| compound | symmetry | functional | calculated minimum direct energy gap [eV] |
|---|---|---|---|
| Al2HgTe4 | I-4, no. 82 | hybrid DFT (HSE06) | 1.96 |